First-principles data

According to r2SCAN meta-GGA, C54 TiSi2 [Fddd] has a density of states within about 0.2 eV of the Fermi energy of 0.344 states/eV per atom.
According to HSE06 hybrid DFT, MnFe2Pt [#139] (remark: not the ground state) has a magnetic moment per atom of 2.68 μB/atom.
At the PBEsol+SOC level, Mo2NiGa [#216] shows a density of states within about 0.2 eV of the Fermi energy of 0.976 states/eV per atom.
At the mBEEF level, CdPtH6 [#148] shows an effective mass of electrons of 0.30 m₀.